Calculations on TlSr2RbI6 [R3] with PET-OMAD-S+D3(BJ) (machine-learned potential) yield a heat of formation of -1.72 eV per atom.
Calculations on NbSiC2 [R3m] with LAK (remark: doubtful: it includes the strain energy of another functional's geometry) yield a heat of formation of 0.06 eV per atom.
With PBEsol+D3(BJ), we obtain for BaSrCu2 [P4/mmm] (remark: doubtful: it includes the strain energy of another functional's geometry) a heat of formation of 0.17 eV per atom.
With DFT-LDA, we obtain for NbW2TiC4 [Pmm2] a heat of formation of -0.38 eV per atom.
With DFT (PBEsol), we obtain for CaAgF4 [I4/mcm] a heat of formation of -2.50 eV per atom.
Calculations on Sr2OBr2 [Ibam] with DFT-LDA (remark: doubtful: it includes the strain energy of another functional's geometry) yield a heat of formation of -2.74 eV per atom.
Calculations on Hg2Be2Se3Te [R3m] with N12 yield a heat of formation of -0.21 eV per atom.
With DFT-LDA, we obtain for NbTi3Hf2N6 [P-6m2] (remark: doubtful: it includes the strain energy of another functional's geometry) a heat of formation of -1.96 eV per atom.
Calculations on Ca4As2HBr [R-3m] with rev-vdW-DF2 yield a heat of formation of -1.25 eV per atom.
Calculations on Zn2Ag2Cu2Y [Imm2] with r2SCAN meta-GGA yield a heat of formation of -0.18 eV per atom.
Calculations on V2ScLuO8 [I-4] with HSE06 hybrid DFT yield a heat of formation of -3.01 eV per atom.
With r2SCAN meta-GGA, we obtain for CsB2NbO6 [R-3m] a heat of formation of -2.69 eV per atom.
With MACE-MPA-0 (machine-learned potential), we obtain for Ag2CdGeS2Te2 [C2] a heat of formation of -0.26 eV per atom.
Calculations on SnGa2MgN4 [I-42m] with WC (remark: doubtful: it includes the strain energy of another functional's geometry) yield a heat of formation of -0.44 eV per atom.
Calculations on LiTi2C [R3m] with r²SCAN+SOC yield a heat of formation of -0.44 eV per atom.
With HSE06 hybrid DFT, we obtain for Ga2Ti6O [P-3m1] a heat of formation of -0.94 eV per atom.